* Mg2ZnO3 (P-3m1), -2.4% (0001) biaxial strain: r²SCAN energy relative to the unstrained cell 14.77 meV/atom, mean in-plane stress, positive in tension -10.47 GPa
* La4InSnSi4 (P4/m): AM05 (remark: doubtful: it includes the strain energy of another functional's geometry) formation energy -0.72 eV per atom
* tetragonal CsAuCl3 perovskite (I4/mmm), +0.8% uniaxial strain along [001]: GLLB-SC calculated band gap 1.01 eV
* Ag2InGaS4 (I-4), ε_[001] = -2.4%, uniaxial: PET-OMat-S (machine-learned potential) energy relative to the unstrained cell 1.055 meV/atom, uniaxial stress, positive in tension -0.604 GPa